{"formula": "a-GaZnO (Ga:Zn = 2:1)", "case": "O atom (neighbours Ga at 1.84 Å (which has 5 O), Zn at 1.90 Å (4 O), Zn at 1.93 Å (3 O)), defect-free, melt-quenched sample 8, broadened by 1 eV, energy scale aligned to the experimental peak of ZnO", "xc": "r2SCAN with half a core hole", "remark": "not checked against measurements; a learned potential made the glass", "O K-edge absorption cross section at the 1st of 2 peaks [Mb]": 1.47, "O K-edge XAS peak cross-section (peak 2 of 2) [Mb]": 0.48}
{"formula": "a-InGaZnO (In:Ga:Zn = 2:1:3)", "case": "O atom (neighbours Zn at 1.90 Å (which has 4 O), Zn at 1.98 Å (4 O), Zn at 2.00 Å (4 O), Ga at 2.11 Å (5 O)), defect-free, melt-quenched sample 3, broadened by 1 eV, energy scale aligned to the experimental peak of ZnO", "xc": "LAK with a full core hole on r2SCAN geometries", "remark": "not checked against measurements; a learned potential made the glass", "O K-edge absorption cross section at the 1st of 3 peaks [Mb]": 0.88, "O K-edge XAS peak cross-section (peak 2 of 3) [Mb]": 0.85, "peak absorption cross section σ_peak at the oxygen K edge (3rd peak out of 3) [Mb]": 0.45}
{"formula": "a-InGaO (In:Ga = 2:1)", "case": "O atom (neighbours Ga at 1.87 Å (which has 4 O), Ga at 1.95 Å (4 O), Ga at 1.97 Å (5 O), In at 2.44 Å (6 O)), defect-free, melt-quenched sample 7, broadened by 1 eV, energy scale aligned to the experimental peak of ZnO", "xc": "r2SCAN with a full core hole", "remark": "not checked against measurements; a learned potential made the glass", "O K-edge absorption cross section at the 1st of 2 peaks [Mb]": 1.03, "O K-edge XAS peak cross-section (peak 2 of 2) [Mb]": 1.21}
{"formula": "a-InGaZnO (In:Ga:Zn = 1:1:2)", "case": "O atom (neighbours Ga at 1.86 Å (which has 4 O), In at 2.07 Å (6 O), In at 2.09 Å (5 O)), defect-free, melt-quenched sample 8, broadened by 1 eV, energy scale aligned to the experimental peak of ZnO", "xc": "LAK with a full core hole on r2SCAN geometries", "remark": "not checked against measurements; a learned potential made the glass", "O K-edge absorption cross section at the 1st of 3 peaks [Mb]": 1.11, "O K-edge XAS peak cross-section (peak 2 of 3) [Mb]": 0.76, "peak absorption cross section σ_peak at the oxygen K edge (3rd peak out of 3) [Mb]": 0.56}
{"formula": "amorphous In-Ga-Zn oxide (In:Ga:Zn = 1:3:2)", "case": "O atom (neighbours Ga at 1.85 Å (which has 4 O), Ga at 1.89 Å (4 O), Ga at 1.98 Å (5 O), In at 2.49 Å (6 O); 2.43 Å from the defect) at an O vacancy (charge +2; the missing O was bonded to 1 In, 2 Ga and 1 Zn; nearest metals In at 2.0 Å, Ga at 2.3 Å, Zn at 2.4 Å, Ga at 2.4 Å and In at 2.7 Å), 1 eV broadening, energy scale calibrated to ZnO's measured peak", "xc": "r2SCAN with a full core hole", "remark": "not checked against measurements; a learned potential made the glass; includes a lasting rearrangement of the glass", "O K-edge absorption cross section at the 1st of 3 peaks [Mb]": 1.28, "O K-edge XAS peak cross-section (peak 2 of 3) [Mb]": 0.98, "peak absorption cross section σ_peak at the oxygen K edge (3rd peak out of 3) [Mb]": 0.71}
{"formula": "a-InGaZnO (In:Ga:Zn = 4:2:3)", "case": "O atom (neighbours Ga at 1.82 Å (which has 4 O), In at 2.06 Å (5 O), Zn at 2.11 Å (5 O)), defect-free, melt-quenched sample 6, broadened by 1 eV, energy scale aligned to the experimental peak of ZnO", "xc": "r2SCAN with a full core hole", "remark": "not checked against measurements; a learned potential made the glass", "O K-edge absorption cross section at the 1st of 4 peaks [Mb]": 0.85, "O K-edge XAS peak cross-section (peak 2 of 4) [Mb]": 0.81, "peak absorption cross section σ_peak at the oxygen K edge (3rd peak out of 4) [Mb]": 0.77, "peak absorption cross section σ_peak at the oxygen K edge (4th peak out of 4) [Mb]": 0.46}
{"formula": "amorphous In-Ga-Zn oxide (In:Ga:Zn = 3:1:1)", "case": "O atom (neighbours Zn at 2.06 Å (which has 4 O), In at 2.14 Å (6 O), In at 2.20 Å (5 O), In at 2.22 Å (5 O); 2.68 Å from the defect) at an O vacancy (charge +2; the missing O was bonded to 2 In and 2 Zn; nearest metals Zn at 2.2 Å, In at 2.5 Å, Zn at 2.6 Å, In at 2.7 Å and Zn at 3.6 Å), 1 eV broadening, energy scale calibrated to ZnO's measured peak", "xc": "LAK with a full core hole on r2SCAN geometries", "remark": "not checked against measurements; a learned potential made the glass", "O K-edge absorption cross section at the 1st of 3 peaks [Mb]": 1.13, "O K-edge XAS peak cross-section (peak 2 of 3) [Mb]": 0.66, "peak absorption cross section σ_peak at the oxygen K edge (3rd peak out of 3) [Mb]": 0.73}
{"formula": "amorphous InGaZnO₄ with a low mass density of 5.24 g cm⁻³", "case": "O atom (neighbours Ga at 1.81 Å (which has 4 O), In at 2.06 Å (5 O), In at 2.11 Å (6 O); 2.13 Å from the defect) at an O vacancy (charge +2; the missing O was bonded to 1 In, 1 Ga and 1 Zn; nearest metals Ga at 2.4 Å, In at 2.5 Å, Zn at 2.6 Å, Ga at 2.8 Å and Zn at 3.3 Å), broadening = 1 eV, energy calibrated to expt. ZnO peak", "xc": "LAK with a full core hole on r2SCAN geometries", "remark": "not checked against measurements; a learned potential made the glass", "O K-edge absorption cross section at the 1st of 3 peaks [Mb]": 0.99, "O K-edge XAS peak cross-section (peak 2 of 3) [Mb]": 0.95, "peak absorption cross section σ_peak at the oxygen K edge (3rd peak out of 3) [Mb]": 0.51}
{"formula": "amorphous In-Ga-Zn oxide (In:Ga:Zn = 2:3:1)", "case": "O atom (of a hydroxyl; neighbours Ga at 1.96 Å (which has 5 O), Ga at 2.09 Å (5 O), In at 2.19 Å (6 O); H at 0.989 Å; 0.99 Å from the defect) at interstitial H (charge +1; as a hydroxyl; nearest metals Ga at 2.6 Å, Ga at 2.6 Å, In at 2.7 Å, Zn at 2.8 Å and Ga at 2.8 Å), 1 eV broadening, energy scale calibrated to ZnO's measured peak", "xc": "r2SCAN with half a core hole", "remark": "not checked against measurements; a learned potential made the glass; includes a lasting rearrangement of the glass", "O K-edge absorption cross section at the 1st of 2 peaks [Mb]": 0.98, "O K-edge XAS peak cross-section (peak 2 of 2) [Mb]": 1.45}
{"formula": "amorphous In-Zn oxide (In:Zn = 5:1)", "case": "O atom (neighbours In at 2.05 Å (which has 5 O), In at 2.06 Å (5 O), In at 2.14 Å (5 O)), defect-free, quenched sample 2, 1 eV broadening, energy scale calibrated to ZnO's measured peak", "xc": "r2SCAN with half a core hole", "remark": "not checked against measurements; a learned potential made the glass", "O K-edge absorption cross section at the 1st of 5 peaks [Mb]": 0.93, "O K-edge XAS peak cross-section (peak 2 of 5) [Mb]": 0.81, "peak absorption cross section σ_peak at the oxygen K edge (3rd peak out of 5) [Mb]": 0.73, "peak absorption cross section σ_peak at the oxygen K edge (4th peak out of 5) [Mb]": 0.70, "peak absorption cross section σ_peak at the oxygen K edge (5th peak out of 5) [Mb]": 0.44}
{"formula": "amorphous In-Ga-Zn oxide (In:Ga:Zn = 1:4:1)", "case": "mean spectrum of 8 random O atoms, defect-free, quenched sample 1, 1 eV broadening, energy scale calibrated to ZnO's measured peak", "xc": "r2SCAN with half a core hole", "remark": "not checked against measurements; a learned potential made the glass", "O K-edge absorption cross section at the 1st of 2 peaks [Mb]": 1.11, "O K-edge XAS peak cross-section (peak 2 of 2) [Mb]": 1.09}
{"formula": "a-InGaZnO (In:Ga:Zn = 1:3:6)", "case": "mean spectrum of 64 random O atoms, no defects, spectrum broadened by 1 eV and calibrated in energy to the experimental ZnO peak", "xc": "r2SCAN with half a core hole", "remark": "not checked against measurements; a learned potential made the glass", "absorption cross-section at the only O K-edge peak [Mb]": 1.06}
{"formula": "a-InGaO (In:Ga = 1:1)", "case": "O atom (neighbours Ga at 1.88 Å (which has 4 O), Ga at 1.98 Å (5 O), In at 2.20 Å (5 O), In at 2.61 Å (5 O); 2.25 Å from the defect) at an O vacancy (charge 0; the missing O was bonded to 3 In and 1 Ga; nearest metals In at 1.7 Å, In at 2.0 Å, In at 2.4 Å, Ga at 2.4 Å and Ga at 3.4 Å), broadening = 1 eV, energy calibrated to expt. ZnO peak", "xc": "r2SCAN with half a core hole", "remark": "not checked against measurements; a learned potential made the glass", "O K-edge absorption cross section at the 1st of 4 peaks [Mb]": 0.60, "O K-edge XAS peak cross-section (peak 2 of 4) [Mb]": 0.91, "peak absorption cross section σ_peak at the oxygen K edge (3rd peak out of 4) [Mb]": 1.16, "peak absorption cross section σ_peak at the oxygen K edge (4th peak out of 4) [Mb]": 1.06}
{"formula": "a-InZnO (In:Zn = 1:5)", "case": "O atom (neighbours Zn at 1.95 Å (which has 4 O), Zn at 1.96 Å (4 O), Zn at 1.98 Å (4 O), Zn at 2.04 Å (4 O)), defect-free, melt-quenched sample 1, broadened by 1 eV, energy scale aligned to the experimental peak of ZnO", "xc": "r2SCAN with half a core hole", "remark": "not checked against measurements; a learned potential made the glass", "O K-edge absorption cross section at the 1st of 2 peaks [Mb]": 1.30, "O K-edge XAS peak cross-section (peak 2 of 2) [Mb]": 0.49}
{"formula": "amorphous In-Ga-Zn oxide (In:Ga:Zn = 4:1:1)", "case": "O atom (neighbours Ga at 1.83 Å (which has 4 O), Zn at 2.02 Å (4 O), In at 2.09 Å (5 O); 2.58 Å from the defect) at an O vacancy (charge +2; the missing O was bonded to 2 In, 1 Ga and 1 Zn; nearest metals Zn at 2.2 Å, Ga at 2.3 Å, In at 2.5 Å, In at 2.5 Å and Ga at 3.2 Å), 1 eV broadening, energy scale calibrated to ZnO's measured peak", "xc": "r2SCAN with half a core hole", "remark": "not checked against measurements; a learned potential made the glass; includes a lasting rearrangement of the glass", "O K-edge absorption cross section at the 1st of 2 peaks [Mb]": 1.36, "O K-edge XAS peak cross-section (peak 2 of 2) [Mb]": 0.43}
{"formula": "a-GaZnO (Ga:Zn = 1:5)", "case": "O atom (neighbours Ga at 1.85 Å (which has 4 O), Zn at 1.93 Å (4 O), Zn at 1.93 Å (4 O)), defect-free, melt-quenched sample 4, broadened by 1 eV, energy scale aligned to the experimental peak of ZnO", "xc": "r2SCAN with a full core hole", "remark": "not checked against measurements; a learned potential made the glass", "O K-edge absorption cross section at the 1st of 2 peaks [Mb]": 1.03, "O K-edge XAS peak cross-section (peak 2 of 2) [Mb]": 1.01}
{"formula": "a-InZnO (In:Zn = 1:2)", "case": "O atom (neighbours Zn at 1.96 Å (which has 4 O), Zn at 2.05 Å (4 O), In at 2.22 Å (6 O), In at 2.24 Å (5 O)), defect-free, melt-quenched sample 1, broadened by 1 eV, energy scale aligned to the experimental peak of ZnO", "xc": "r2SCAN with a full core hole", "remark": "not checked against measurements; a learned potential made the glass", "O K-edge absorption cross section at the 1st of 2 peaks [Mb]": 0.82, "O K-edge XAS peak cross-section (peak 2 of 2) [Mb]": 0.89}
{"formula": "a-InGaO (In:Ga = 1:2)", "case": "O atom (neighbours Ga at 1.81 Å (which has 4 O), Ga at 1.87 Å (6 O), Ga at 1.93 Å (5 O)), defect-free, melt-quenched sample 2, broadened by 1 eV, energy scale aligned to the experimental peak of ZnO", "xc": "LAK with a full core hole on r2SCAN geometries", "remark": "not checked against measurements; a learned potential made the glass", "O K-edge absorption cross section at the 1st of 2 peaks [Mb]": 1.10, "O K-edge XAS peak cross-section (peak 2 of 2) [Mb]": 0.53}
{"formula": "a-InGaO (In:Ga = 3:1)", "case": "O atom (neighbours Ga at 1.96 Å (which has 4 O), Ga at 1.97 Å (4 O), In at 2.17 Å (4 O); 2.24 Å from the defect) at an O vacancy (charge +2; the missing O was bonded to 3 In and 1 Ga; nearest metals Ga at 2.0 Å, In at 2.3 Å, In at 2.7 Å, In at 2.8 Å and In at 3.1 Å), broadening = 1 eV, energy calibrated to expt. ZnO peak", "xc": "r2SCAN with a full core hole", "remark": "not checked against measurements; a learned potential made the glass", "O K-edge absorption cross section at the 1st of 3 peaks [Mb]": 1.16, "O K-edge XAS peak cross-section (peak 2 of 3) [Mb]": 0.84, "peak absorption cross section σ_peak at the oxygen K edge (3rd peak out of 3) [Mb]": 0.46}
{"formula": "amorphous In-Zn oxide (In:Zn = 1:3)", "case": "mean spectrum of 56 random O atoms, defect-free, 1 eV broadening, energy scale calibrated to ZnO's measured peak", "xc": "r2SCAN with half a core hole", "remark": "not checked against measurements; a learned potential made the glass", "absorption cross-section at the only O K-edge peak [Mb]": 0.96}
{"formula": "a-GaZnO (Ga:Zn = 1:1)", "case": "O atom (of a hydroxyl; neighbours Ga at 1.87 Å (which has 4 O), Ga at 2.06 Å (5 O); H at 0.972 Å; 0.97 Å from the defect) at interstitial H (charge +1; as a hydroxyl; nearest metals Ga at 2.4 Å, Ga at 2.4 Å, Ga at 2.9 Å, Ga at 3.1 Å and Ga at 3.7 Å), broadening = 1 eV, energy calibrated to expt. ZnO peak", "xc": "r2SCAN with half a core hole", "remark": "not checked against measurements; a learned potential made the glass", "O K-edge absorption cross section at the 1st of 2 peaks [Mb]": 1.48, "O K-edge XAS peak cross-section (peak 2 of 2) [Mb]": 0.45}
{"formula": "a-InGaZnO (In:Ga:Zn = 3:2:1)", "case": "O atom (neighbours Ga at 1.90 Å (which has 4 O), Ga at 1.99 Å (4 O), In at 2.26 Å (6 O), In at 2.41 Å (6 O)), defect-free, melt-quenched sample 3, broadened by 1 eV, energy scale aligned to the experimental peak of ZnO", "xc": "r2SCAN with half a core hole", "remark": "not checked against measurements; a learned potential made the glass", "O K-edge absorption cross section at the 1st of 2 peaks [Mb]": 1.15, "O K-edge XAS peak cross-section (peak 2 of 2) [Mb]": 1.31}
{"formula": "a-GaZnO (Ga:Zn = 5:1)", "case": "O atom (neighbours Ga at 1.79 Å (which has 4 O), Zn at 1.94 Å (5 O), Ga at 1.97 Å (6 O)), defect-free, melt-quenched sample 3, broadened by 1 eV, energy scale aligned to the experimental peak of ZnO", "xc": "r2SCAN with a full core hole", "remark": "not checked against measurements; a learned potential made the glass", "O K-edge absorption cross section at the 1st of 4 peaks [Mb]": 1.06, "O K-edge XAS peak cross-section (peak 2 of 4) [Mb]": 0.88, "peak absorption cross section σ_peak at the oxygen K edge (3rd peak out of 4) [Mb]": 0.62, "peak absorption cross section σ_peak at the oxygen K edge (4th peak out of 4) [Mb]": 0.46}
{"formula": "a-InGaZnO (In:Ga:Zn = 2:1:1)", "case": "O atom (neighbours Ga at 1.84 Å (which has 4 O), Ga at 1.90 Å (4 O), In at 2.14 Å (5 O); 2.1 Å from the defect) at an O vacancy (charge +2; the missing O was bonded to 1 In, 2 Ga and 1 Zn; nearest metals In at 1.9 Å, Ga at 2.2 Å, Zn at 2.2 Å, Ga at 2.3 Å and Zn at 2.9 Å), broadening = 1 eV, energy calibrated to expt. ZnO peak", "xc": "r2SCAN with half a core hole", "remark": "not checked against measurements; a learned potential made the glass", "O K-edge absorption cross section at the 1st of 3 peaks [Mb]": 0.54, "O K-edge XAS peak cross-section (peak 2 of 3) [Mb]": 0.81, "peak absorption cross section σ_peak at the oxygen K edge (3rd peak out of 3) [Mb]": 1.25}